Calculated properties

We ran r²SCAN on the (213̄0) face of LiMg₆ [P6₃/m, #176] and found that its work function is 3.68 eV.